First-principles data

Within DFT-HSE06, orthorhombic YGaAl2N4 [Pmm2] (+2.4% uniaxial strain along [010]) is found to have a calculated VBM–CBM gap of 3.16 eV. Within DFT-HSE06, Ba2SiS4 [P21/m] is found to have a cell volume per atom of 27.5 Å^3/atom. Within PET-OMat-S (machine-learned potential), hexagonal RbCdP [P-6m2] is found to have a lowest optical-branch frequency at the BZ center (negative for an imaginary mode) of 64.49 cm-1. tetragonal ScHfZnGa [P4mm] was studied in DFT-r2SCAN, where its enthalpy of formation equals -0.44 eV/atom. triclinic MgBeSn2P2As2 [P1] (+3% biaxial strain in the (001) plane) was studied in DFT-PBEsol, where its cell volume per atom equals 23.9 Å^3/atom. Within PBEsol+DMFT, monoclinic Y6CrIn2N3 [C2/m] is found to have a calculated VBM–CBM gap of 0.00 eV. Within DFT-PBEsol, RbHgInBr6 [P312] is found to have a cell volume per atom of 36.5 Å^3/atom. As measured, unstrained BN (hexagonal, P63/mmc) has a band gap of 5.8 eV (298 K). Within DFT-HSE06, h-BN [P63/mmc] (+3.6% uniaxial strain along [1-100], other dimensions held) is found to have a calculated VBM–CBM gap of 5.26 eV. Hf2NbRh6Zn3 [Immm] (-0.75% uniaxial strain along [010]) was studied in DFT-r2SCAN, where its mean density of states in a window of roughly ±0.4 eV centred on EF equals 0.417 states/eV per atom, its E_strained − E_unstrained equals 0.216 meV atom⁻¹ and its uniaxial stress (tension positive) equals -0.753 GPa. Within mBJ, tetragonal BeCdZn2Te4 [P-4m2] is found to have a conduction-band effective mass of 0.18 m_e. Within DFT-HSE06, tetragonal TiCoAl [I4mm] is found to have a lowest optical-branch frequency at the BZ center (negative for an imaginary mode) of 190.4 cm-1. orthorhombic LaCeIr2Ga6 [Amm2] was studied in LAK (remark: doubtful: it includes the strain energy of another functional's geometry), where its enthalpy of formation equals -0.74 eV/atom. monoclinic Pb5SnS6 [C2/m] was studied in DFT (LDA) (remark: doubtful: it includes the strain energy of another functional's geometry), where its enthalpy of formation equals -0.58 eV/atom. orthorhombic B4PAsSb2 [Pmm2] (at 4 GPa) was studied in DFT-HSE06, where its cell volume per atom equals 14.7 Å^3/atom. tetragonal Sr2Zn [I4/mcm] was studied in DFT-r2SCAN, where its D_calc equals 3.451 g cm⁻³, its average nearest-neighbour interatomic distance equals 3.442 Å, its lattice parameter along the a axis equals 7.952 Å, its c-axis lattice parameter equals 7.324 Å and its mean Zn-site bond distance (CN = 10) equals 3.486 Å. Within MACE-MPA-0 (machine-learned potential), Mg2HgSTe2 [Imm2] is found to have a lowest optical-branch frequency at the BZ center (negative for an imaginary mode) of 29.17 cm-1. Within HSEsol+SOC, orthorhombic ordered PtCd0.5Zn0.5 [Pmmm] is found to have a calculated VBM–CBM gap of 0.00 eV. monoclinic ordered Ti2As0.5Sb0.5Bi [P2/m] was studied in DFT-r2SCAN, where its enthalpy of formation equals -0.41 eV/atom. hexagonal Zr4InO2Se [P-6m2] was studied in WC, where its mean density of states in a window of roughly ±0.2 eV centred on EF equals 0.639 states/eV per atom. Within SCAN, Cu2GeTe3 [Cm] is found to have a calculated VBM–CBM gap of 0.00 eV. Within DFT-PBEsol, rhombohedral Rh5Sn [R32] is found to have a C33 of 407.8 GPa, a C44 of 57.32 GPa, a ħω_p (directional average) of 3.181 eV, an ab-plane unscreened plasma frequency of 3.138 eV, an ωp ∥ c of 3.267 eV and an orientation-averaged ρλ product of 11.12 10⁻¹⁶ Ω m². When unstrained HfO2 (monoclinic, P21/c) is measured, the thermal conductivity is 1.67 W/(m K) (311 K) and the thermal conductivity is 1.14 W/(m K). When unstrained HfO2 (phase not stated) is measured, the thermal conductivity is 1.73 W/(m K) (ceramic). Within PET-OMat-S (machine-learned potential), rutile HfO2 (-1% biaxial strain in the (001) plane) is found to have a lattice thermal conductivity at room temperature, averaged over x, y and z of 21.00 W m⁻¹ K⁻¹, a κ_lat ⊥ c at room temperature of 18.36 W m⁻¹ K⁻¹, a lattice thermal conductivity κL along c at room temperature of 26.27 W m⁻¹ K⁻¹ and a Tr(κL)/3 at room temperature with zero isotopic mass variance of 21.10 W m⁻¹ K⁻¹. tetragonal Ni2CuIn4 [I4/mmm] was studied in DFT-r2SCAN, where its enthalpy of formation equals -0.06 eV/atom. Within DFT (LDA), chalcopyrite CdSnAs2 [I-42d] (remark: without LO-TO splitting) is found to have a highest-frequency Γ mode without LO–TO splitting of 227 cm-1. Within PET-OMAD-S (machine-learned potential), tetragonal Ta2W2Re [I4mm] is found to have a B0 of 257 GPa. V2MoCr [Fm-3m] (+1.5% uniaxial strain along [110], other dimensions held) was studied in HISS, where its mean density of states in a window of roughly ±0.2 eV centred on EF equals 0.666 states/eV per atom, its mean carrier speed at the Fermi energy equals 6.176 10⁵ m/s, its E_strained − E_unstrained equals 17.64 meV atom⁻¹ and its uniaxial stress (tension positive) equals 1.483 GPa. InAl3AsSb3 [R3m] was studied in DFT-HSE06, where its B0 equals 57 GPa. Within PET-MAD-S 1.6 (machine-learned potential), monoclinic Ag2CdGeS2Te2 [C2] is found to have an enthalpy of formation of -0.32 eV/atom. tetragonal Ba2VO4 [I4/mmm] (+3% biaxial strain in the (100) plane, other dimensions held) was studied in DFT-r2SCAN, where its lowest optical-branch frequency at the BZ center (negative for an imaginary mode) equals -201.6 cm-1. In the lab, unstrained SiC (6H, P63mc) shows an electronic permittivity of 6.7 (300 K). In the lab, unstrained SiC (α, 6H, P63mc) shows a refractive index of 2.67. Within DFT-PBEsol, moissanite-6H (SiC) (+0.5% biaxial strain in the (10-10) plane) is found to have a lowest optical-branch frequency at the BZ center (negative for an imaginary mode) of 138.8 cm-1, an average electronic part of the relative permittivity of 7.206 and a long-wavelength index of refraction (isotropic average) of 2.684. orthorhombic Au4CuSi [Cmmm] was studied in SCAN+rVV10 (remark: doubtful: it includes the strain energy of another functional's geometry), where its enthalpy of formation equals -0.02 eV/atom. Within DFT-r2SCAN, Ta2RuRh [Fm-3m] is found to have an enthalpy of formation of -0.27 eV/atom.